PBE gives Cd3Mg3S4Se8Zn6 in Cm (remark: doubtful: it includes the strain energy of another functional's geometry) a mixing energy relative to MgCdZn2S4 and MgCdZn2Se4 in the P3m1 structure of 3.426 meV per atom.